formula & symmetry & system & functional & remark & lowest principal value of the force dipole tensor at defect charge q = 0 (positive when it dilates the crystal) [eV] & second-largest principal component of the elastic dipole tensor for charge state 0 (positive if the defect expands the lattice) [eV] & largest principal value of the elastic dipole tensor in charge state 0 (positive for lattice expansion) [eV] \\
\hline
wurtzite ZnO & No. 186 & (V$_{\mathrm{O}}$–V$_{\mathrm{Zn}}$) defect complex, in its lowest form at each charge & r²SCAN & not checked against measurements & 6.0 & 7.0 & 7.3 \\